Calculated properties

compound, space group, system, functional, result
MgPdAs, "F4̄3m, No. 216", -, PBEsol, volume 18.2 Å³ per atom
Na₆Ti₇O₁₄(101̄1) slab, "R3̄, No. 148", -, r²SCAN, surface energy 1.08 J/m²
TaNbN2, P3m1, (10-12) surface, r²SCAN, surface energy 2.96 J/m²
RbAg₂I₃, "Pmn2₁, No. 31", -, r2SCAN+rVV10, bulk modulus 17 GPa
Ag₃HgVO₄, "R3m, No. 160", -, r²SCAN, formation energy -1.14 eV per atom
Sc₆O₅, "C2/m, No. 12", -, linear response in PBEsol, electron-phonon coupling λ 0.49
Y₂Sc₂Te₃Se₂S₂, "P2/m, No. 10", -, phonons at Γ and the response to a field (r2SCAN), "static permittivity, as AMSET was given it 15.8; polar phonon's effective energy 31 meV"
Y2AgGe3, P-6m2, -, r²SCAN, bulk modulus 80 GPa